DFT results

Compound	Space group	Theory	Average volume per atom [Å^3/atom]
HfTiSi4	C2/m	DFT-r2SCAN	15.2